First-principles data

Q: What does LAK on r²SCAN geometries give for an O atom (neighbours Ga at 1.81 Å (which has 4 O), In at 2.19 Å (5 O), In at 2.37 Å (7 O); 2.48 Å from the defect) at an O vacancy holding two H (charge 0; as two H on metals; the missing O was bonded to 2 In and 2 Ga; nearest metals Ga at 1.8 Å, In at 2.3 Å, Ga at 2.5 Å, In at 2.6 Å and Ga at 3.5 Å) in amorphous In-Ga mixed oxide with a molar In-to-Ga ratio of 3:1 (remark: such values missed their lab check; a learned potential made the glass; the sign means little, as η is near 1)?
A: The ¹⁷O C_Q is 5.26 MHz and the EFG tensor asymmetry is 0.86.

Q: What does LAK on r²SCAN geometries give for an O atom (bonded to 1 In and 2 Zn; 3.68 Å from the defect) at an O vacancy holding one H (charge -1; as H on metal; the missing O was bonded to 2 In and 2 Zn; nearest metals Zn at 1.9 Å, In at 2.1 Å, In at 2.3 Å, Zn at 2.7 Å and Zn at 3.2 Å) in amorphous In-Zn mixed oxide with a molar In-to-Zn ratio of 1:2 (remark: such values missed their lab check; a learned potential made the glass; it may ionize in a larger cell; metals trap two of the electrons, and in HSE06 such forms are almost never as stable as charge +1)?
A: The ¹⁷O C_Q is 4.58 MHz.

Task: estimate the r²SCAN with semicore states result for an O atom (bonded to 3 Ga at 1.88 to 1.94 Å) in amorphous In-Ga mixed oxide with a molar In-to-Ga ratio of 1:1 (quenched, defect-free, sample ID 5) (remark: such values missed their lab check; a learned potential made the glass).
Answer: ¹⁷O C_Q 4.66 MHz

Q: What does LAK on r²SCAN geometries give for an O atom (bonded to 1 Ga and 3 Zn at 1.86 to 2.08 Å) in amorphous Ga-Zn mixed oxide with a molar Ga-to-Zn ratio of 1:1 (quenched, defect-free, sample ID 6) (remark: such values missed their lab check; a learned potential made the glass)?
A: The ¹⁷O C_Q is -2.02 MHz.

Task: estimate the LAK on r²SCAN geometries result for an O atom (bonded to 2 In and 1 Ga at 1.90 to 2.14 Å) in amorphous InGaZnO₄ generated with a cooling rate of 3 K/ps (quenched, defect-free, sample ID 6) (remark: such values missed their lab check; a learned potential made the glass).
Answer: ¹⁷O C_Q 3.40 MHz

Task: estimate the LAK on r²SCAN geometries result for an O atom (bonded to 1 In and 2 Ga at 1.82 to 2.11 Å) in amorphous oxide with a metal composition of In:Ga:Zn = 1:4:1 (quenched, defect-free, sample ID 5) (remark: such values missed their lab check; a learned potential made the glass).
Answer: ¹⁷O C_Q 4.47 MHz

Task: estimate the LAK on r²SCAN geometries result for an O atom (bonded to 3 In and 1 Zn; to 2 In and 2 Zn without the defect; 2.68 Å from the defect) at an O vacancy with one H 2.2 Å away (charge -1; as H on metal; the missing O was bonded to 2 In and 1 Zn; the metals nearest to the vacant site are In at 1.6 Å, In at 1.8 Å, Zn at 2.3 Å, In at 3.2 Å and In at 3.3 Å) in amorphous In-Zn mixed oxide with a molar In-to-Zn ratio of 1:1 (remark: such values missed their lab check; a learned potential made the glass; the structure isn't a minimum in HSE06; it may ionize in a larger cell; metals trap two of the electrons, and in HSE06 such forms are almost never as stable as charge +1).
Answer: ¹⁷O C_Q 2.33 MHz

Task: estimate the HSE06 on r²SCAN geometries result for an O atom (bonded to 1 In, 1 Ga and 2 Zn; to 1 In, 1 Ga and 1 Zn without the defect; 2.37 Å from the defect) at an O vacancy holding one H (charge +1; as H on metal; the missing O was bonded to 2 In, 1 Ga and 1 Zn; nearest metals Ga at 1.8 Å, Zn at 2.3 Å, In at 2.6 Å, In at 2.9 Å and In at 3.1 Å) in amorphous oxide with a metal composition of In:Ga:Zn = 3:1:1 (remark: such values missed their lab check; a learned potential made the glass).
Answer: ¹⁷O C_Q 3.43 MHz

Q: What does LAK on r²SCAN geometries give for an O atom (bonded to 1 In and 2 Ga; 3.98 Å from the defect) at an O vacancy holding one H (charge -1; as H on metal; the missing O was bonded to 1 In and 2 Ga; nearest metals Ga at 1.3 Å, Ga at 2.0 Å, In at 2.2 Å, Ga at 3.5 Å and Ga at 3.6 Å) in amorphous In-Ga mixed oxide with a molar In-to-Ga ratio of 1:5 (remark: such values missed their lab check; a learned potential made the glass; metals trap two of the electrons, and in HSE06 such forms are almost never as stable as charge +1)?
A: The ¹⁷O C_Q is 4.84 MHz.

Q: What does HSE06 on r²SCAN geometries give for an O atom (bonded to 2 Ga and 1 Zn; 2.74 Å from the defect) at an O vacancy (charge 0; the missing O was bonded to 2 Ga and 1 Zn; nearest metals Ga at 1.4 Å, Ga at 1.7 Å, Zn at 2.3 Å, Ga at 3.1 Å and Ga at 3.1 Å) in amorphous Ga-Zn oxide (Ga:Zn = 2:1) (remark: such values missed their lab check; a learned potential made the glass)?
A: The ¹⁷O C_Q is 6.04 MHz.

Task: estimate the r²SCAN result for an O atom (bonded to 1 Ga and 2 Zn; 3.59 Å from the defect) at an O vacancy holding one H (charge -1; as H on metal; the missing O was bonded to 4 Zn; nearest metals Zn at 1.6 Å, Zn at 1.8 Å, Zn at 2.1 Å, Zn at 2.3 Å and Zn at 3.1 Å) in amorphous Ga-Zn oxide (Ga:Zn = 1:5) (remark: such values missed their lab check; a learned potential made the glass; it may ionize in a larger cell; metals trap two of the electrons, and in HSE06 such forms are almost never as stable as charge +1).
Answer: ¹⁷O C_Q 4.98 MHz and EFG tensor asymmetry 0.45

Q: What does LAK on r²SCAN geometries give for an O atom (bonded to 2 Ga and 1 Zn at 1.85 to 2.06 Å) in amorphous Ga-Zn mixed oxide with a molar Ga-to-Zn ratio of 5:1 (quenched, defect-free, sample ID 5) (remark: such values missed their lab check; a learned potential made the glass)?
A: The ¹⁷O C_Q is 5.68 MHz.

Q: What does HSE06 on r²SCAN geometries give for an O atom (bonded to 2 In and 2 Zn; 2.79 Å from the defect) at an O vacancy holding one H (charge +1; as H on metal; the missing O was bonded to 2 In and 2 Zn; nearest metals Zn at 1.8 Å, In at 2.2 Å, In at 2.2 Å, Zn at 2.9 Å and Zn at 3.5 Å) in amorphous oxide with a metal composition of In:Ga:Zn = 5:1:3 (remark: such values missed their lab check; a learned potential made the glass)?
A: The ¹⁷O C_Q is 4.25 MHz.

Task: estimate the r²SCAN result for an O atom (bonded to 1 In and 2 Ga; to 2 In and 1 Ga without the defect; 1.51 Å from the defect) at an O vacancy holding one H (charge -1; as H on metal; the missing O was bonded to 3 Ga; nearest metals Ga at 2.0 Å, Ga at 2.0 Å, Ga at 2.6 Å, In at 3.2 Å and Ga at 3.3 Å) in amorphous In-Ga mixed oxide with a molar In-to-Ga ratio of 1:2 (remark: such values missed their lab check; a learned potential made the glass; metals trap two of the electrons, and in HSE06 such forms are almost never as stable as charge +1).
Answer: ¹⁷O C_Q 4.87 MHz and EFG tensor asymmetry 0.41

Task: estimate the r²SCAN result for an O atom (bonded to 1 Ga and 3 Zn; 2.92 Å from the defect) at interstitial H (charge +1; as a hydroxyl; nearest metals Ga at 2.4 Å, Zn at 2.6 Å, Zn at 2.7 Å, In at 2.7 Å and Ga at 3.0 Å) in amorphous oxide with a metal composition of In:Ga:Zn = 2:1:3 (remark: such values missed their lab check; a learned potential made the glass; the sign means little, as η is near 1).
Answer: ¹⁷O C_Q -1.98 MHz and EFG tensor asymmetry 1

Q: What does LAK on r²SCAN geometries give for an O atom (bonded to 1 Ga and 3 Zn; 3.55 Å from the defect) at an O vacancy holding two H (charge +2; as one H on metal and a hydroxyl; the missing O was bonded to 4 Zn; nearest metals Zn at 1.8 Å, Zn at 2.1 Å, Zn at 2.7 Å, Zn at 2.9 Å and Ga at 3.5 Å) in amorphous In-Ga-Zn oxide (In:Ga:Zn = 1:3:6) (remark: such values missed their lab check; a learned potential made the glass)?
A: The ¹⁷O C_Q is 1.67 MHz.